Relaxed structures from a DFT study of Ni(acac)2 adsorbed on Ni/Si-terminated NiSi(111) precovered with 5.2 Cl per nm²

They can include metastable forms and reference structures, such as a clean host or a free molecule. Learned potentials proposed many of the starting structures, and made any amorphous part.

A slab (C10Cl8H14Ni57O4Si64), relaxed in rev-vdW-DF2 with the first 68 atoms held:
157
Lattice="12.7812 0 0 -2.3901 12.0786 0 0 0 27.5" pbc="T T F"
Si 12.391 1.375 6
Si 5.402 4.395 6
Si 11.195 7.415 6
Si 4.207 10.434 6
Ni 7.761 0.351 6.214
Ni 0.773 3.371 6.214
Ni 6.566 6.391 6.214
Ni -0.422 9.41 6.214
Si 2.795 2.331 6.349
Si 8.588 5.351 6.349
Si 1.6 8.37 6.349
Si 7.393 11.39 6.349
Si 8.068 2.721 6.425
Si 1.08 5.741 6.425
Si 6.873 8.76 6.425
Si -0.115 11.78 6.425
Ni 10.09 1.681 6.56
Ni 3.102 4.701 6.56
Ni 8.895 7.721 6.56
Ni 1.907 10.74 6.56
Si 5.46 0.657 6.774
Si 11.253 3.677 6.774
Si 4.265 6.697 6.774
Si 10.058 9.716 6.774
Ni 4.741 2.824 7.511
Ni 10.534 5.844 7.511
Ni 3.546 8.863 7.511
Ni 9.339 11.883 7.511
Ni 1.213 1.257 7.78
Ni 7.007 4.277 7.78
Ni 0.018 7.296 7.78
Ni 5.811 10.316 7.78
Si 7.483 0.404 8.517
Si 0.494 3.424 8.517
Si 6.288 6.443 8.517
Si -0.701 9.463 8.517
Ni 8.646 2.4 8.731
Ni 1.658 5.42 8.731
Ni 7.451 8.439 8.731
Ni 0.463 11.459 8.731
Si 10.668 1.36 8.866
Si 3.16 1.75 8.942
Si 3.68 4.379 8.866
Si 8.953 4.77 8.942
Si 9.473 7.399 8.866
Si 1.965 7.789 8.942
Si 2.485 10.419 8.866
Si 7.758 10.809 8.942
Ni 5.182 0.71 9.077
Ni 10.975 3.73 9.077
Ni 3.987 6.749 9.077
Ni 9.78 9.769 9.077
Si 6.345 2.706 9.291
Si -0.643 5.725 9.291
Si 5.15 8.745 9.291
Si -1.838 11.765 9.291
Ni -0.167 1.853 10.028
Ni 5.627 4.873 10.028
Ni -1.362 7.892 10.028
Ni 4.432 10.912 10.028
Ni 9.087 0.286 10.296
Ni 2.099 3.305 10.296
Ni 7.892 6.325 10.296
Ni 0.903 9.345 10.296
Si 8.368 2.453 11.033
Si 1.38 5.472 11.033
Si 7.173 8.492 11.033
Si 0.185 11.512 11.033
Ni 9.549 4.466 11.209
Ni 8.35 10.503 11.2
Ni 3.718 1.468 11.303
Ni 2.555 7.503 11.268
Si 5.757 0.409 11.407
Si 11.037 0.786 11.4
Si 11.544 3.401 11.381
Si 4.039 3.84 11.393
Si 4.612 6.47 11.387
Si 10.34 9.407 11.439
Si 2.842 9.881 11.41
Si 9.853 6.804 11.482
Ni -2.133 11.755 11.512
Ni 6.081 2.772 11.604
Ni -0.909 5.74 11.553
Ni 4.89 8.813 11.579
Si 0.251 7.759 11.745
Si 7.264 4.75 11.752
Si 6.061 10.79 11.759
Si 1.41 1.725 11.863
Ni 7.614 0.91 12.744
Ni 0.625 3.931 12.683
Ni -0.56 9.963 12.701
Ni 9.906 2.282 12.812
Ni 3.006 5.432 12.797
Ni 6.468 6.951 12.756
Ni 8.767 8.327 12.87
Ni 1.77 11.422 12.854
Si 8.042 10.406 13.545
Ni 11.544 0.374 13.556
Ni 4.462 3.461 13.585
Si 9.348 4.389 13.569
Si 2.202 7.423 13.634
Ni 3.295 9.486 13.586
Si 3.387 1.394 13.67
Ni 10.476 6.405 13.707
Si -1.546 11.646 13.792
Ni 6.911 4.588 13.894
Ni -0.112 7.73 13.913
Ni 5.648 10.664 13.899
Si 6.299 2.295 13.992
Si 11.751 2.695 13.969
Si 5.176 8.378 13.984
Si -0.205 5.514 14.088
Si 4.9 5.744 14.11
Si 10.63 8.721 14.129
Ni 1.079 1.772 14.174
Si 3.623 11.784 14.187
Si 9.346 0.516 14.252
Si 2.344 3.834 14.25
Si 8.221 6.537 14.266
Si 1.137 9.668 14.25
O 11.646 2.832 15.749
O 0.3 4.957 15.697
Cl 7.042 3.258 15.85
Cl 5.88 9.307 15.873
C 1.504 4.177 15.982
Cl 10.256 9.431 16.105
C -0.002 2.083 16.166
C 1.229 2.708 16.187
Cl 4.784 6.037 16.213
Cl 9.181 0.738 16.322
Cl 8.153 6.736 16.344
Cl 0.86 9.843 16.318
Cl 3.364 12.07 16.281
H 11.831 0.153 16.389
H 2.041 2.175 16.692
Ni 11.515 4.513 16.702
C 12.482 0.842 16.939
H 2.282 5.844 17.118
H 0.634 0.325 17.198
C 2.115 4.768 17.239
H 3.069 4.283 17.48
O 10.059 3.89 17.582
O -1.089 6.082 17.584
H 11.954 1.131 17.865
H 1.411 4.612 18.075
H -1.246 8.498 18.408
H 7.378 4.184 18.576
C 9.486 4.49 18.566
C 10.974 6.446 18.59
H 8.323 2.72 18.919
C 8.265 3.799 19.105
C 9.906 5.711 19.108
C -1.386 7.752 19.202
H -0.415 7.621 19.705
H 9.351 6.121 19.95
H 10.66 8.113 19.93
H 8.137 3.998 20.177

A slab (C10Cl8H14Ni57O4Si64, net moment 1.1 μB), relaxed in rev-vdW-DF2 with the first 68 atoms held:
157
Lattice="12.7812 0 0 -2.3901 12.0786 0 0 0 27.5" pbc="T T F"
Si 12.391 1.375 6
Si 5.402 4.395 6
Si 11.195 7.415 6
Si 4.207 10.434 6
Ni 7.761 0.351 6.214
Ni 0.773 3.371 6.214
Ni 6.566 6.391 6.214
Ni -0.422 9.41 6.214
Si 2.795 2.331 6.349
Si 8.588 5.351 6.349
Si 1.6 8.37 6.349
Si 7.393 11.39 6.349
Si 8.068 2.721 6.425
Si 1.08 5.741 6.425
Si 6.873 8.76 6.425
Si -0.115 11.78 6.425
Ni 10.09 1.681 6.56
Ni 3.102 4.701 6.56
Ni 8.895 7.721 6.56
Ni 1.907 10.74 6.56
Si 5.46 0.657 6.774
Si 11.253 3.677 6.774
Si 4.265 6.697 6.774
Si 10.058 9.716 6.774
Ni 4.741 2.824 7.511
Ni 10.534 5.844 7.511
Ni 3.546 8.863 7.511
Ni 9.339 11.883 7.511
Ni 1.213 1.257 7.78
Ni 7.007 4.277 7.78
Ni 0.018 7.296 7.78
Ni 5.811 10.316 7.78
Si 7.483 0.404 8.517
Si 0.494 3.424 8.517
Si 6.288 6.443 8.517
Si -0.701 9.463 8.517
Ni 8.646 2.4 8.731
Ni 1.658 5.42 8.731
Ni 7.451 8.439 8.731
Ni 0.463 11.459 8.731
Si 10.668 1.36 8.866
Si 3.16 1.75 8.942
Si 3.68 4.379 8.866
Si 8.953 4.77 8.942
Si 9.473 7.399 8.866
Si 1.965 7.789 8.942
Si 2.485 10.419 8.866
Si 7.758 10.809 8.942
Ni 5.182 0.71 9.077
Ni 10.975 3.73 9.077
Ni 3.987 6.749 9.077
Ni 9.78 9.769 9.077
Si 6.345 2.706 9.291
Si -0.643 5.725 9.291
Si 5.15 8.745 9.291
Si -1.838 11.765 9.291
Ni -0.167 1.853 10.028
Ni 5.627 4.873 10.028
Ni -1.362 7.892 10.028
Ni 4.432 10.912 10.028
Ni 9.087 0.286 10.296
Ni 2.099 3.305 10.296
Ni 7.892 6.325 10.296
Ni 0.903 9.345 10.296
Si 8.368 2.453 11.033
Si 1.38 5.472 11.033
Si 7.173 8.492 11.033
Si 0.185 11.512 11.033
Ni 3.741 1.444 11.185
Ni 2.555 7.481 11.2
Ni 9.526 4.481 11.261
Ni 8.341 10.524 11.291
Si 5.737 0.363 11.418
Si 11.033 0.817 11.399
Si 11.569 3.439 11.393
Si 4.551 6.41 11.417
Si 9.829 6.86 11.409
Si 10.377 9.469 11.405
Ni 6.031 2.712 11.516
Si 4.032 3.818 11.456
Ni 4.863 8.773 11.548
Si 2.843 9.845 11.457
Ni -0.9 5.795 11.593
Ni -2.09 11.826 11.612
Si 1.46 1.736 11.753
Si 7.205 4.738 11.836
Si 0.267 7.779 11.762
Si 6.035 10.784 11.756
Ni 7.607 0.936 12.676
Ni 6.43 6.958 12.66
Ni -0.538 9.974 12.731
Ni 9.976 2.374 12.82
Ni 0.637 3.937 12.751
Ni 2.976 5.364 12.88
Ni 8.759 8.423 12.85
Ni 1.759 11.395 12.85
Si 3.516 1.415 13.533
Ni 11.452 0.426 13.58
Si 9.21 4.405 13.607
Ni 10.255 6.482 13.591
Si 2.328 7.464 13.557
Ni 3.413 9.522 13.648
Ni 4.588 3.495 13.652
Si 7.966 10.44 13.67
Si 6.629 2.585 13.813
Ni 1.071 1.552 13.888
Ni -0.12 7.637 13.899
Si 5.499 8.639 13.895
Ni 5.65 10.839 13.923
Si -0.683 5.325 13.992
Si -1.915 11.299 14.013
Ni 6.949 4.745 14.146
Si 4.9 5.79 14.098
Si 3.599 11.819 14.14
Si 9.299 0.683 14.232
Si 11.835 2.713 14.157
Si 2.366 3.524 14.237
Si 10.626 8.764 14.199
Si 8.089 6.746 14.254
Si 1.188 9.592 14.256
O 4.713 6.543 15.708
Cl 1.265 0.179 15.843
Cl 0.132 6.236 15.835
O 7.587 6.854 15.887
Cl 5.633 0.418 16.128
C 7.319 5.386 16.115
Ni 5.94 8.175 16.099
Cl 8.925 1.096 16.243
H 9.479 4.999 16.182
Cl 11.687 2.95 16.262
Cl 2.357 3.588 16.324
Cl 10.434 8.772 16.306
Cl 1.106 9.736 16.333
O 7.242 9.494 16.542
C 8.565 4.807 16.763
H 8.459 3.721 16.889
C 4.963 5.819 16.871
C 6.154 5.194 16.989
H 8.889 11.409 17.011
O 4.551 8.901 17.214
H 2.905 5.961 17.456
C 7.141 10.279 17.559
H 8.711 5.272 17.755
H 6.299 4.543 17.856
C 3.901 5.918 17.912
C 8.393 11.034 17.917
C 4.765 9.784 18.121
C 5.987 10.439 18.339
H 9.097 10.342 18.406
H 2.88 10.735 18.41
H 4.037 6.845 18.489
H 3.957 5.063 18.599
H 8.183 11.87 18.594
C 3.581 10.116 18.99
H 6.036 11.155 19.158
H 3.047 9.195 19.266
H 3.875 10.665 19.892

A slab (C10Cl8H14Ni57O4Si64, net moment 1 μB), relaxed in rev-vdW-DF2 with the first 68 atoms held:
157
Lattice="12.7812 0 0 -2.3901 12.0786 0 0 0 27.5" pbc="T T F"
Si 12.391 1.375 6
Si 5.402 4.395 6
Si 11.195 7.415 6
Si 4.207 10.434 6
Ni 7.761 0.351 6.214
Ni 0.773 3.371 6.214
Ni 6.566 6.391 6.214
Ni -0.422 9.41 6.214
Si 2.795 2.331 6.349
Si 8.588 5.351 6.349
Si 1.6 8.37 6.349
Si 7.393 11.39 6.349
Si 8.068 2.721 6.425
Si 1.08 5.741 6.425
Si 6.873 8.76 6.425
Si -0.115 11.78 6.425
Ni 10.09 1.681 6.56
Ni 3.102 4.701 6.56
Ni 8.895 7.721 6.56
Ni 1.907 10.74 6.56
Si 5.46 0.657 6.774
Si 11.253 3.677 6.774
Si 4.265 6.697 6.774
Si 10.058 9.716 6.774
Ni 4.741 2.824 7.511
Ni 10.534 5.844 7.511
Ni 3.546 8.863 7.511
Ni 9.339 11.883 7.511
Ni 1.213 1.257 7.78
Ni 7.007 4.277 7.78
Ni 0.018 7.296 7.78
Ni 5.811 10.316 7.78
Si 7.483 0.404 8.517
Si 0.494 3.424 8.517
Si 6.288 6.443 8.517
Si -0.701 9.463 8.517
Ni 8.646 2.4 8.731
Ni 1.658 5.42 8.731
Ni 7.451 8.439 8.731
Ni 0.463 11.459 8.731
Si 10.668 1.36 8.866
Si 3.16 1.75 8.942
Si 3.68 4.379 8.866
Si 8.953 4.77 8.942
Si 9.473 7.399 8.866
Si 1.965 7.789 8.942
Si 2.485 10.419 8.866
Si 7.758 10.809 8.942
Ni 5.182 0.71 9.077
Ni 10.975 3.73 9.077
Ni 3.987 6.749 9.077
Ni 9.78 9.769 9.077
Si 6.345 2.706 9.291
Si -0.643 5.725 9.291
Si 5.15 8.745 9.291
Si -1.838 11.765 9.291
Ni -0.167 1.853 10.028
Ni 5.627 4.873 10.028
Ni -1.362 7.892 10.028
Ni 4.432 10.912 10.028
Ni 9.087 0.286 10.296
Ni 2.099 3.305 10.296
Ni 7.892 6.325 10.296
Ni 0.903 9.345 10.296
Si 8.368 2.453 11.033
Si 1.38 5.472 11.033
Si 7.173 8.492 11.033
Si 0.185 11.512 11.033
Ni 3.758 1.45 11.211
Ni 2.557 7.478 11.193
Ni 9.541 4.483 11.252
Ni 8.327 10.523 11.303
Si 5.783 0.402 11.401
Si 11.033 0.813 11.384
Si 11.57 3.435 11.395
Si 4.041 3.814 11.43
Si 4.55 6.414 11.409
Si 9.835 6.856 11.406
Si 10.361 9.46 11.408
Si 2.862 9.832 11.453
Ni 6.076 2.758 11.564
Ni -0.897 5.793 11.588
Ni 4.873 8.766 11.561
Ni -2.085 11.817 11.609
Si 1.461 1.73 11.748
Si 7.229 4.746 11.817
Si 0.274 7.771 11.757
Si 6.003 10.818 11.774
Ni 0.644 3.919 12.747
Ni 6.424 6.945 12.662
Ni -0.545 9.956 12.719
Ni 7.599 1.02 12.769
Ni 9.98 2.362 12.824
Ni 1.719 11.35 12.796
Ni 2.971 5.353 12.858
Ni 8.746 8.39 12.856
Ni 11.472 0.406 13.544
Si 2.341 7.456 13.55
Si 3.58 1.4 13.556
Ni 4.558 3.5 13.628
Si 9.195 4.37 13.599
Ni 10.258 6.449 13.585
Ni 3.425 9.519 13.663
Si 7.967 10.42 13.673
Ni 1.107 1.511 13.891
Ni -0.119 7.631 13.893
Si 5.535 8.642 13.924
Si 3.611 11.844 13.916
Si -0.659 5.322 13.983
Ni 5.65 10.849 13.954
Si -1.928 11.257 14.017
Si 11.863 2.685 14.123
Ni 6.89 4.587 14.083
Si 4.901 5.754 14.066
Si 9.346 0.66 14.242
Si 2.365 3.505 14.224
Si 8.081 6.629 14.207
Si 10.616 8.736 14.199
Si 1.181 9.574 14.234
Si 6.332 2.344 14.304
O 4.711 6.483 15.682
Cl 0.163 6.245 15.824
O 7.561 6.688 15.832
Cl 1.203 0.152 15.86
H 9.426 4.811 16.145
C 7.274 5.234 16.083
Ni 5.959 8.061 16.122
Cl 11.72 2.963 16.222
Cl 9.161 0.873 16.303
Cl 2.364 3.591 16.309
Cl 10.467 8.725 16.308
Cl 1.152 9.851 16.3
Cl 6.038 1.84 16.387
C 8.51 4.634 16.727
O 7.299 9.268 16.689
H 8.386 3.55 16.857
C 4.944 5.762 16.851
C 6.112 5.093 16.967
O 4.532 8.862 17.133
H 8.988 11.141 17.275
H 2.897 5.994 17.445
H 8.667 5.097 17.719
C 7.166 10.074 17.683
H 6.236 4.446 17.838
C 3.891 5.9 17.898
C 4.725 9.751 18.039
C 8.43 10.754 18.138
H 3.005 11.002 18.216
C 5.964 10.325 18.358
H 4.069 6.808 18.493
H 3.91 5.031 18.57
H 9.076 10.013 18.634
C 3.499 10.201 18.79
H 8.219 11.572 18.837
H 2.784 9.374 18.885
H 5.988 11.051 19.169
H 3.758 10.597 19.78

A slab (C10Cl8H14Ni57O4Si64), relaxed in rev-vdW-DF2 with the first 68 atoms held:
157
Lattice="12.7812 0 0 -2.3901 12.0786 0 0 0 27.5" pbc="T T F"
Si 12.391 1.375 6
Si 5.402 4.395 6
Si 11.195 7.415 6
Si 4.207 10.434 6
Ni 7.761 0.351 6.214
Ni 0.773 3.371 6.214
Ni 6.566 6.391 6.214
Ni -0.422 9.41 6.214
Si 2.795 2.331 6.349
Si 8.588 5.351 6.349
Si 1.6 8.37 6.349
Si 7.393 11.39 6.349
Si 8.068 2.721 6.425
Si 1.08 5.741 6.425
Si 6.873 8.76 6.425
Si -0.115 11.78 6.425
Ni 10.09 1.681 6.56
Ni 3.102 4.701 6.56
Ni 8.895 7.721 6.56
Ni 1.907 10.74 6.56
Si 5.46 0.657 6.774
Si 11.253 3.677 6.774
Si 4.265 6.697 6.774
Si 10.058 9.716 6.774
Ni 4.741 2.824 7.511
Ni 10.534 5.844 7.511
Ni 3.546 8.863 7.511
Ni 9.339 11.883 7.511
Ni 1.213 1.257 7.78
Ni 7.007 4.277 7.78
Ni 0.018 7.296 7.78
Ni 5.811 10.316 7.78
Si 7.483 0.404 8.517
Si 0.494 3.424 8.517
Si 6.288 6.443 8.517
Si -0.701 9.463 8.517
Ni 8.646 2.4 8.731
Ni 1.658 5.42 8.731
Ni 7.451 8.439 8.731
Ni 0.463 11.459 8.731
Si 10.668 1.36 8.866
Si 3.16 1.75 8.942
Si 3.68 4.379 8.866
Si 8.953 4.77 8.942
Si 9.473 7.399 8.866
Si 1.965 7.789 8.942
Si 2.485 10.419 8.866
Si 7.758 10.809 8.942
Ni 5.182 0.71 9.077
Ni 10.975 3.73 9.077
Ni 3.987 6.749 9.077
Ni 9.78 9.769 9.077
Si 6.345 2.706 9.291
Si -0.643 5.725 9.291
Si 5.15 8.745 9.291
Si -1.838 11.765 9.291
Ni -0.167 1.853 10.028
Ni 5.627 4.873 10.028
Ni -1.362 7.892 10.028
Ni 4.432 10.912 10.028
Ni 9.087 0.286 10.296
Ni 2.099 3.305 10.296
Ni 7.892 6.325 10.296
Ni 0.903 9.345 10.296
Si 8.368 2.453 11.033
Si 1.38 5.472 11.033
Si 7.173 8.492 11.033
Si 0.185 11.512 11.033
Ni 3.763 1.448 11.218
Ni 9.543 4.465 11.22
Ni 2.552 7.495 11.244
Ni 8.352 10.518 11.222
Si 5.778 0.405 11.402
Si 11.03 0.797 11.422
Si 11.532 3.391 11.413
Si 4.039 3.817 11.431
Si 4.59 6.44 11.419
Si 10.346 9.434 11.421
Si 2.847 9.872 11.397
Si 9.843 6.814 11.485
Ni 6.079 2.78 11.612
Ni -0.927 5.735 11.55
Ni 4.9 8.801 11.607
Ni -2.103 11.807 11.562
Si 0.237 7.766 11.734
Si 1.468 1.719 11.758
Si 7.263 4.754 11.767
Si 6.051 10.795 11.765
Ni 6.515 6.952 12.647
Ni 0.615 3.939 12.672
Ni -0.582 9.999 12.72
Ni 7.614 0.913 12.756
Ni 2.923 5.37 12.802
Ni 1.774 11.426 12.847
Ni 9.939 2.314 12.87
Ni 8.765 8.345 12.867
Ni 11.511 0.41 13.613
Si 3.446 1.431 13.553
Si 9.319 4.406 13.579
Si 2.14 7.415 13.571
Ni 3.292 9.462 13.556
Si 8.062 10.416 13.567
Ni 4.444 3.509 13.676
Ni 10.455 6.42 13.714
Ni 1.083 1.645 13.916
Ni 6.868 4.626 13.921
Ni -0.166 7.789 13.888
Ni 5.652 10.583 13.909
Si 6.295 2.307 13.994
Si -0.16 5.583 14.013
Si 4.883 5.813 13.97
Si -1.752 11.445 13.975
Si 11.822 2.678 14.1
Si 5.067 8.222 14.067
Si 8.191 6.562 14.246
Si 10.569 8.748 14.198
Si 1.155 9.662 14.224
Si 3.634 11.758 14.161
Si 9.317 0.496 14.257
Si 2.243 3.693 14.273
O 0.38 5.224 15.642
Cl 1.556 0.101 15.845
O 11.651 3.137 15.818
Cl 7.064 3.235 15.865
Cl 5.769 9.237 15.902
C 1.532 4.38 16.003
H 2.839 6.109 16.181
Cl 10.166 9.282 16.224
Cl 3.331 12.022 16.248
Cl 9.172 0.67 16.333
Cl 7.901 6.751 16.313
Cl 1.002 9.476 16.312
Ni 11.498 4.928 16.597
C -0.176 2.677 16.763
C 1.053 3.226 16.81
C 2.512 5.248 16.783
H 11.813 0.723 17.128
H 3.402 4.662 17.06
H 1.758 2.818 17.538
O 9.997 4.389 17.468
O -1.002 6.475 17.496
C 12.088 1.632 17.683
H 2.03 5.628 17.698
H 11.178 1.996 18.184
H 0.064 1.377 18.435
H 7.398 4.637 18.456
C 9.498 4.987 18.492
C 11.114 6.842 18.536
H -0.988 8.869 18.453
H 8.351 3.244 18.993
C 8.268 4.337 19.061
C 10.009 6.161 19.056
C -1.135 8.08 19.203
H -0.15 7.858 19.643
H 9.514 6.571 19.934
H 10.973 8.434 19.992
H 8.095 4.643 20.099

A slab (C10Cl8H14Ni57O4Si64, net moment 0.2 μB), relaxed in rev-vdW-DF2 with the first 68 atoms held:
157
Lattice="12.7812 0 0 -2.3901 12.0786 0 0 0 27.5" pbc="T T F"
Si 12.391 1.375 6
Si 5.402 4.395 6
Si 11.195 7.415 6
Si 4.207 10.434 6
Ni 7.761 0.351 6.214
Ni 0.773 3.371 6.214
Ni 6.566 6.391 6.214
Ni -0.422 9.41 6.214
Si 2.795 2.331 6.349
Si 8.588 5.351 6.349
Si 1.6 8.37 6.349
Si 7.393 11.39 6.349
Si 8.068 2.721 6.425
Si 1.08 5.741 6.425
Si 6.873 8.76 6.425
Si -0.115 11.78 6.425
Ni 10.09 1.681 6.56
Ni 3.102 4.701 6.56
Ni 8.895 7.721 6.56
Ni 1.907 10.74 6.56
Si 5.46 0.657 6.774
Si 11.253 3.677 6.774
Si 4.265 6.697 6.774
Si 10.058 9.716 6.774
Ni 4.741 2.824 7.511
Ni 10.534 5.844 7.511
Ni 3.546 8.863 7.511
Ni 9.339 11.883 7.511
Ni 1.213 1.257 7.78
Ni 7.007 4.277 7.78
Ni 0.018 7.296 7.78
Ni 5.811 10.316 7.78
Si 7.483 0.404 8.517
Si 0.494 3.424 8.517
Si 6.288 6.443 8.517
Si -0.701 9.463 8.517
Ni 8.646 2.4 8.731
Ni 1.658 5.42 8.731
Ni 7.451 8.439 8.731
Ni 0.463 11.459 8.731
Si 10.668 1.36 8.866
Si 3.16 1.75 8.942
Si 3.68 4.379 8.866
Si 8.953 4.77 8.942
Si 9.473 7.399 8.866
Si 1.965 7.789 8.942
Si 2.485 10.419 8.866
Si 7.758 10.809 8.942
Ni 5.182 0.71 9.077
Ni 10.975 3.73 9.077
Ni 3.987 6.749 9.077
Ni 9.78 9.769 9.077
Si 6.345 2.706 9.291
Si -0.643 5.725 9.291
Si 5.15 8.745 9.291
Si -1.838 11.765 9.291
Ni -0.167 1.853 10.028
Ni 5.627 4.873 10.028
Ni -1.362 7.892 10.028
Ni 4.432 10.912 10.028
Ni 9.087 0.286 10.296
Ni 2.099 3.305 10.296
Ni 7.892 6.325 10.296
Ni 0.903 9.345 10.296
Si 8.368 2.453 11.033
Si 1.38 5.472 11.033
Si 7.173 8.492 11.033
Si 0.185 11.512 11.033
Ni 3.73 1.449 11.242
Ni 9.523 4.469 11.244
Ni 2.537 7.487 11.242
Ni 8.326 10.51 11.245
Si 5.754 0.374 11.426
Si 11.032 0.795 11.448
Si 11.549 3.394 11.428
Si 4.043 3.815 11.449
Si 4.56 6.413 11.429
Si 9.838 6.831 11.444
Si 10.348 9.433 11.425
Si 2.849 9.853 11.449
Ni 6.053 2.718 11.535
Ni -0.932 5.736 11.537
Ni 4.859 8.756 11.536
Ni -2.13 11.776 11.536
Si 1.44 1.707 11.761
Si 7.232 4.728 11.764
Si 0.249 7.745 11.76
Si 6.036 10.767 11.763
Ni 7.634 0.913 12.711
Ni 0.648 3.93 12.719
Ni 6.44 6.952 12.72
Ni -0.544 9.967 12.704
Ni 9.959 2.346 12.841
Ni 2.972 5.367 12.847
Ni 8.756 8.378 12.832
Ni 1.777 11.408 12.839
Ni 11.557 0.406 13.635
Si 3.393 1.37 13.626
Ni 4.572 3.437 13.635
Si 9.182 4.387 13.63
Ni 10.362 6.448 13.63
Si 2.2 7.413 13.629
Ni 3.375 9.479 13.638
Si 7.977 10.421 13.631
Si 6.641 2.567 13.85
Si -1.536 11.622 13.849
Ni 1.079 1.724 13.937
Ni 6.871 4.749 13.939
Si -0.35 5.583 13.859
Ni -0.112 7.764 13.934
Si 5.446 8.61 13.852
Ni 5.667 10.793 13.937
Si 11.819 2.708 14.12
Si 4.831 5.738 14.13
Si 10.628 8.745 14.088
Si 3.627 11.779 14.135
Si 9.369 0.618 14.268
Si 2.387 3.631 14.273
Si 8.178 6.657 14.282
Si 1.186 9.683 14.271
Cl 5.691 0.351 16.127
Cl 11.515 3.355 16.123
Cl 4.535 6.389 16.127
Cl 10.301 9.423 16.062
Cl 9.091 0.946 16.309
Cl 2.161 3.884 16.334
Cl 7.961 6.949 16.331
Cl 0.909 9.959 16.309
H 1.73 0.568 17.391
H 1.856 7.279 17.42
H 9.288 4.768 18.046
H 0.513 1.639 18.147
H 6.626 10.191 18.075
C 1.147 0.759 18.307
H 11.227 0.533 18.44
H -0.202 5.022 18.526
C 1.634 7.014 18.468
H 1.997 5.996 18.648
C -2.053 11.613 18.634
C -0.663 5.995 18.693
C 0.154 7.132 18.7
C 9.329 11.664 18.654
C 10.741 6.06 18.929
O -0.268 8.332 18.879
C 8.541 10.544 18.946
O -1.357 10.558 18.863
H 10.517 3.906 19.016
C 9.901 4.812 18.96
Ni 10.759 8.851 19.029
C 7.041 10.639 18.993
H 1.87 0.957 19.111
O 10.085 7.146 19.127
H 2.172 7.729 19.104
H 6.696 11.677 19.059
O 9.003 9.366 19.166
H 9.212 4.852 19.815
H 6.66 10.058 19.843
